compound; system; method; remark; E(+1/0) − EV, with EV of amorphous InGaZnO₄ [eV]
an O vacancy with added NH near the interface of amorphous SiO2 on amorphous InGaZnO4; 1.2 Å into the amorphous InGaZnO4 from interface 2; HISS; "one site in one model; a metastable level in HSE06; the glass itself may hold the carrier; the same calculation in HSE06 missed its lab check"; 0.90